Simulation summary

With PBEsol, we obtain for HfO3Pb (space group Pnma) (remark: doubtful: it includes the strain energy of another functional's geometry) a formation energy of -2.70 eV/atom.
With r²SCAN, we obtain for C2NbTa (space group Ama2) (remark: doubtful: it includes the strain energy of another functional's geometry) a formation energy of -0.27 eV/atom.